According to DFT-PBEsol, Ge_N (next to 1 Ga and 3 In) in AlGaInN3 in P3m1, trigonal (on 1 of 18 sublattice sites) has an a-axis length of 3.282 angstrom, a c-axis lattice parameter of 16.54 angstrom, a doped-site bond distance d_avg, averaged over the 4 nearest neighbours of 2.408 angstrom and a relative variation of the volume per atom of 3.733 %.

At the DFT-PBE level, the (110) surface of NaS2 in I-42d, tetragonal (film 3.4 angstroms in thickness) shows a mean NN distance of 2.318 angstrom, a film thickness (nucleus to nucleus) of 4.616 angstrom and a minimum interatomic distance of 2.057 angstrom.

According to optB88-vdW, Ag3CdMg2 in P-3m1, trigonal (remark: doubtful: it includes the strain energy of another functional's geometry) has an E_form of -0.22 eV atom⁻¹.

At the DFT-HSE06 level, the (11-20) surface of Cd2CaAs2 in P-3m1, trigonal (film 8.7 angstroms in thickness) shows an EA of 3.45 eV.

According to optB88-vdW, the (010) surface of SnIn in C2/m, monoclinic (film 8.2 angstroms in thickness) has a workfunction of 4.07 eV.

According to DFT-PBE, the (0001) surface of quartz (SiO2) in P3221, trigonal (film 9.1 angstroms in thickness) has an EA of 4.62 eV. Experimentally, SiO2 (amorphous) has an electron affinity of 0.9 eV (298 K).

According to DFT-PBEsol, the (11-20) surface of CdZnTe2 in R3m (6.6 Å film) has a calculated band-gap energy of 1.53 eV.

At the DFT-PBEsol level, a neutral Sc vacancy in ScInN2 in R-3m (under -2% of biaxial strain in the (0001) plane ({111} on the underlying cubic axes), 28-atom cell) shows a net spin magnetisation per cell of 0.964 μ_B and a highest spin magnetic moment among all atomic sites of 0.070 μ_B.

At the DFT-PBEsol level, P_N in NaNO3 in C2/c, monoclinic (on 1 of 6 sublattice sites) shows an a-axis length of 8.956 angstrom, a b-axis length of 5.166 angstrom, a c-axis lattice parameter of 6.218 angstrom, a doped-site bond distance d_avg, averaged over the 3 nearest neighbours of 1.489 angstrom and a relative variation of the volume per atom of 1.867 %.

According to PBE+D3(BJ), BiSbI6 in P312 has an electron effective mass m* of 0.34 mₑ.

According to DFT-r2SCAN, LiH in Fm-3m has a calculated band-gap energy of 3.63 eV.

At the DFT-PBE level, ordered In0.5AlGa0.5O3 in R3, rhombohedral (remark: doubtful) shows a harmonic mean of the directional hole effective masses of 1.706 mₑ.

At the DFT-PBEsol level, neutral Li_i in ordered ZnSe0.5S0.5 in P-4m2, tetragonal (+2% biaxial strain in the (001) plane, 32-atom supercell) shows a largest displacement magnitude among host-lattice atoms of 0.178 angstrom.

According to PET-OMat-S (machine-learned potential), FeMnGe4 in I422, tetragonal has an average volume per atom of 14.7 A^3/atom.

At the DFT-PBEsol level, Sr_Y in AlSc2YN4 in P2/m, monoclinic (on 1 of 4 sublattice sites) shows a calculated largest gap near EF of 0.312 eV and a calculated HOMO-LUMO gap of 0.000 eV.

According to DFT-PBEsol, neutral V_Cs (6-fold site) in cubic AlCs3F6 in Fm-3m, cubic (vs. pure elements, 40 atoms/cell) (remark: doubtful: the cells may differ in a second way, such as a distortion that only some of them made, so their differences needn't come from the stated change) has an energy of formation of 5.37 eV.